compound	space group	case	method	computed E_gap [eV]
Cu₂Al₃ (11-20)	#164	4.1 Å film	HISS	0.00
TlSe-type In₀.₅Ga₀.₅Te (100)	#140	16.5 Å film	HSE	0.51